Calculations on rhombohedral SnIn2BaO6 in R-3 with r2SCAN+rVV10 (remark: doubtful) yield a hole effective mass m_h* harmonically averaged over directions of 2.544 m₀.
Calculations on γ-TeO2 with DFT-PBEsol yield a hole effective mass m_h* harmonically averaged over directions of 2.999 m₀ and a median optical transition energy E_med of 5.904 eV.
Calculations on hexagonal AgHF2 in P63/mmc with TASK (remark: doubtful) yield a hole effective mass m_h* harmonically averaged over directions of 6.533 m₀.
With DFT-PBEsol, we obtain for tetragonal ordered Hg0.2Zn0.8S0.2Se0.8 in I-4m2 a hole effective mass m_h* harmonically averaged over directions of 0.183 m₀, an isotropic shear modulus μ (Hill approximation) of 25.30 GPa, a Young's modulus (Voigt–Reuss–Hill average) of 67.11 GPa, a C11 of 104.9 GPa and a C12 of 33.49 GPa.
With HSE06+D3, we obtain for orthorhombic POCl3 in Pmn21 (remark: doubtful) a hole effective mass m_h* harmonically averaged over directions of 2.679 m₀.
Calculations on triclinic GaAl5N5As in P1 (biaxial ε_∥ = -2.4%, (001) plane) with DFT-PBEsol yield a hole effective mass m_h* harmonically averaged over directions of 0.757 m₀, an E(ε) − E(0) of 12.57 meV/atom and a direction-averaged in-plane stress σ_ip (positive for tension) of -7.028 GPa.
Calculations on rhombohedral ordered Mg0.5Cd0.5S0.75Se0.25 in R-3m with DFT-PBEsol yield a hole effective mass m_h* harmonically averaged over directions of 0.400 m₀.
Calculations on BaNiF6 in R-3m (+1.5% biaxial strain in the (0001) plane) with AM05 yield a hole effective mass m_h* harmonically averaged over directions of 5.477 m₀.
With DFT-r2SCAN, we obtain for fergusonite TaLuO4 in C2/c (biaxial ε_∥ = -0.5%, (001) plane) a hole effective mass m_h* harmonically averaged over directions of 1.817 m₀, an E(ε) − E(0) of 0.693 meV/atom and a direction-averaged in-plane stress σ_ip (positive for tension) of -1.383 GPa.
With HSEsol, we obtain for orthorhombic CH3Br in Cmc21 (remark: doubtful) a hole effective mass m_h* harmonically averaged over directions of 2.709 m₀.
Calculations on rhombohedral Mg2SrSb2O8 in R-3 with DFT-PBEsol yield a hole effective mass m_h* harmonically averaged over directions of 2.498 m₀.
With MGGAC, we obtain for cubic BiInRb2Br6 in Fm-3m a hole effective mass m_h* harmonically averaged over directions of 0.110 m₀ and a median optical transition energy E_med of 3.379 eV.
Calculations on rhombohedral TlLiKP in R3m with MVS yield a hole effective mass m_h* harmonically averaged over directions of 0.653 m₀.
Calculations on TeAsI in P21/m with r2SCAN+D3(BJ) yield a hole effective mass m_h* harmonically averaged over directions of 0.652 m₀.
With vdW-DF3-opt2, we obtain for orthorhombic ordered Na0.75Li0.25Se in Amm2 a hole effective mass m_h* harmonically averaged over directions of 1.907 m₀.
Calculations on BeCdSnPbP4 in I-4 with DFT-r2SCAN (remark: doubtful: the gap is so narrow that the bands may be inverted) yield a hole effective mass m_h* harmonically averaged over directions of 0.131 m₀.
With DFT-r2SCAN, we obtain for monoclinic Sc4As2Se3 in C2/m a hole effective mass m_h* harmonically averaged over directions of 0.429 m₀.
With DFT-r2SCAN, we obtain for orthorhombic HfZnCuLiS4 in P222 (uniaxially strained by -2% along [010]) (remark: doubtful) a hole effective mass m_h* harmonically averaged over directions of 1.551 m₀.
Calculations on monoclinic AsOF in Cc (P = 2 GPa) with r2SCAN+D3(BJ) (remark: doubtful: two programs disagree under rVV10) yield a hole effective mass m_h* harmonically averaged over directions of 1.921 m₀.
With DFT (LDA), we obtain for rhombohedral KBrI6 in R-3m a hole effective mass m_h* harmonically averaged over directions of 1.575 m₀.
Calculations on C18H10Cl2As2 in P21/c with rVV10 yield a hole effective mass m_h* harmonically averaged over directions of 3.746 m₀.
Calculations on Ni2In-type BaF2 (P = 8 GPa) with DFT-r2SCAN yield a hole effective mass m_h* harmonically averaged over directions of 2.116 m₀ and a median optical transition energy E_med of 13.98 eV.
Calculations on monoclinic RuO4 in C2/c (biaxial ε_∥ = -3%, (100) plane) with rev-vdW-DF2 (remark: doubtful) yield a hole effective mass m_h* harmonically averaged over directions of 2.432 m₀.
Calculations on C2Cl3N in P21/c (at 1.5 GPa) with GAM yield a hole effective mass m_h* harmonically averaged over directions of 3.086 m₀.
Calculations on trigonal TlAg2KSe2 in P-3m1 with DFT-r2SCAN yield a hole effective mass m_h* harmonically averaged over directions of 0.527 m₀, an isotropic shear modulus μ (Hill approximation) of 16.60 GPa, a Young's modulus (Voigt–Reuss–Hill average) of 42.95 GPa, a C11 of 79.71 GPa and a C12 of 42.19 GPa.
With DFT (LDA), we obtain for triclinic C3H5N9 in P-1 (P = 3 GPa) (remark: doubtful) a hole effective mass m_h* harmonically averaged over directions of 4.517 m₀.
Calculations on monoclinic S in C2/c (P = 8 GPa) with HSE06+D3 (remark: doubtful) yield a hole effective mass m_h* harmonically averaged over directions of 1.273 m₀.
Calculations on Cd3Be2STe4 in Cm (+4.5% shear strain between [010] and [100]) with DFT-PBEsol yield a hole effective mass m_h* harmonically averaged over directions of 0.268 m₀, an E(ε) − E(0) of 2.741 meV/atom and a σ_shear of 0.729 GPa.
With optB88-vdW, we obtain for Al7P5Sb2 in R3m a hole effective mass m_h* harmonically averaged over directions of 0.306 m₀.
Calculations on hexagonal NaKRbAs in P63mc with DFT-PBEsol (remark: doubtful: the gap is so narrow that the bands may be inverted) yield a hole effective mass m_h* harmonically averaged over directions of 0.820 m₀.
With GLLB-SC, we obtain for orthorhombic CBr3F in Pnma (remark: doubtful) a hole effective mass m_h* harmonically averaged over directions of 3.645 m₀.
With DFT-PBEsol, we obtain for hexagonal AuAgCs6S2 in P-6m2 a hole effective mass m_h* harmonically averaged over directions of 3.228 m₀.